DFT results

Formula	Space group	Case	Method	Remark	Result
Al2S3SeTe	Cm, monoclinic	-	HSE06+D3(BJ)	-	E_form -0.68 eV per atom
In3Pt2	P-3m1, trigonal	Cr dopant on an In site (6-fold site), 1 in every 18 substituted	GGA-PBEsol	doubtful	substitution energy 1.23 eV
CdIn2O4	I41/amd	As substituting for In, 1 in 8	AK13	-	calculated maximum bandgap in the neighbourhood of the Fermi energy 1.254 eV; calculated HOMO-LUMO energy gap ΔEHL 1.254 eV
Be2CdHgTe4	I-4, tetragonal	-	GGA-PBEsol	-	bulk elastic modulus 50 GPa
Ga2IrZr5	I4/mmm, tetragonal	-	HSE	doubtful: it includes the strain energy of another functional's geometry	E_form -0.48 eV per atom
AlC2CrTi4 (11-20) surface	P-6m2, hexagonal	thickness t = 7.5 Å	GGA-PBEsol	-	average nearest-neighbor distance 2.130 Å; z_max − z_min of the slab's atomic positions 5.966 Å; closest atom–atom distance 1.984 Å
FeHf6Se2	P31m, trigonal	-	HSE	-	D(E) averaged from about 0.4 eV below to about 0.4 eV above EF 0.429 states/eV per atom
Cu4In3Sn	Pmm2, orthorhombic	Ga dopant on an In site (site 2 of 3), 1 in every 12 substituted	HSE	doubtful: it includes the strain energy of another functional's geometry	substitution energy 0.00 eV
AsIn2P	Pmc21, orthorhombic	-	MACE-MPA-0+D3(BJ) (machine-learned potential)	-	volume 27.2 Å³ per atom
Ga6Y	P4/nbm, tetragonal	neutral Y-on-Ga antisite defect (5-fold site), cell size N_atoms = 28	LDA	-	D(E) averaged from about 0.4 eV below to about 0.4 eV above EF 0.332 states/eV per atom
Co4Ga3Ge	P4/mmm, tetragonal	-	LDA	-	D(E) averaged from about 0.2 eV below to about 0.2 eV above EF 0.676 states/eV per atom; spin polarization near the Fermi level 16.97 %; maximum spin magnetic moment on a single atom 0.476 μB
Cu5Pd4Rh	P4/mmm, tetragonal	neutral Cu vacancy (site 2 of 3), cell size N_atoms = 40	r²SCAN	-	D(E) averaged from about 0.4 eV below to about 0.4 eV above EF 0.887 states/eV per atom; spin polarization near the Fermi level -23.25 %; net spin magnetization integrated over the cell 6.46 μB; maximum spin magnetic moment on a single atom 1.077 μB
CaO4Sr (010) surface	C2/m, monoclinic	thickness t = 9.5 Å	HSE	-	IP 4.58 eV
C2HfS2Sc3	P3m1, trigonal	neutral C vacancy (next to 3 Hf and 3 Sc), cell size N_atoms = 32	MS-PBEl	-	D(E) averaged from about 0.4 eV below to about 0.4 eV above EF 0.276 states/eV per atom
CN2Zn (110) surface	I-42d, tetragonal	thickness t = 6.2 Å	EV93	doubtful: the cells may differ in a second way, such as a distortion that only some of them made, so their differences needn't come from the stated change	CBM depth below vacuum 2.10 eV
HfN6Nb2V3	P3m1, trigonal	-	OFR2	-	D(E) averaged from about 0.4 eV below to about 0.4 eV above EF 0.369 states/eV per atom
Pb5S2Se3	Immm, orthorhombic	-	GGA-PBEsol	-	θD from the mean sound velocity 214.4 K
O7Sc2V2 (010) surface	C2/m, monoclinic	thickness t = 13.3 Å	r²SCAN	-	CBM depth below vacuum 3.34 eV
CCsFO3Sr	Amm2, orthorhombic	Na dopant on a Sr site, 1 in every 4 substituted	TASK	-	net spin magnetization integrated over the cell 0.999 μB; maximum spin magnetic moment on a single atom 0.108 μB
Cl2Co3O10Se4	C2/m, monoclinic	Fe dopant on a Co site (site 2 of 2), 1 in every 6 substituted	r2SCAN+rVV10	-	calculated maximum bandgap in the neighbourhood of the Fermi energy 1.248 eV; calculated HOMO-LUMO energy gap ΔEHL 0.319 eV
N2OTi2	Cmc21, orthorhombic	-	r2SCAN+D3(BJ)	-	one-third of the trace of the high-frequency dielectric tensor 5.519; orientationally averaged refractive index in the long-wavelength limit 2.349
BPSe4	I-4, tetragonal	neutral H interstitial defect, cell size N_atoms = 30	LDA	-	net spin magnetization integrated over the cell 0.990 μB; maximum spin magnetic moment on a single atom 0.244 μB
K2NaNbSe4	I-42m	(100) surface, 8.0 Å film	GGA-PBEsol	doubtful: the cells may differ in a second way, such as a distortion that only some of them made, so their differences needn't come from the stated change	CBM depth below vacuum 3.99 eV
TiMnTe4	P-3m1	Sn substituting for Ti, 1 in 4	HSEsol	-	maximum spin magnetic moment on a single atom 4.033 μB